PdNiCuSn [Pmmm, orthorhombic], sheared by +3.6% between the [001] and [010] axes / hybrid DFT (HSE06) / lowest zone-center optical phonon frequency (negative if imaginary): 114.1 cm^-1
Cu9In2Ge [P4/mmm, tetragonal] / DFT (PBEsol) / lowest zone-center optical phonon frequency (negative if imaginary): 71.77 cm^-1
AlLu2TaO7 [Cmcm, orthorhombic] / MACE-MPA-0 (machine-learned potential) / lowest zone-center optical phonon frequency (negative if imaginary): -300.4 cm^-1
LiMg2AlSe4 [I-4, tetragonal] / DFT (PBEsol) / lowest zone-center optical phonon frequency (negative if imaginary): 73.75 cm^-1 / ⟨ε∞⟩: 4.942 / direction-averaged n(0): 2.223 / extraordinary minus ordinary refractive index: -0.006
C2H9N11O8 [C2/c], at 1 GPa / r2SCAN+D3(BJ) / lowest zone-center optical phonon frequency (negative if imaginary): 42.94 cm^-1
Ru2Si3Ge [Pn-3m] / MACE-MPA-0 (machine-learned potential) / lowest zone-center optical phonon frequency (negative if imaginary): -46.29 cm^-1
NaYIn2Br6 [R3, rhombohedral] / PET-OMat-S (machine-learned potential) / lowest zone-center optical phonon frequency (negative if imaginary): 36.52 cm^-1
LuTaO4 [I41/amd] / MACE-MPA-0+D3(BJ) (machine-learned potential) / lowest zone-center optical phonon frequency (negative if imaginary): 39.84 cm^-1
IrRu6 [R-3m, rhombohedral] / SevenNet-l3i5 (machine-learned potential) / lowest zone-center optical phonon frequency (negative if imaginary): 46.07 cm^-1
HfZrAsP [P-6m2, hexagonal] / PET-MAD-S 1.6 (machine-learned potential) / lowest zone-center optical phonon frequency (negative if imaginary): 83.51 cm^-1
Zr5Se4 [I4/m, tetragonal] / DFT (PBEsol) / lowest zone-center optical phonon frequency (negative if imaginary): 87.42 cm^-1
Ti3Fe8Al [P3m1, trigonal] / MACE-MPA-0 (machine-learned potential) / lowest zone-center optical phonon frequency (negative if imaginary): 103.8 cm^-1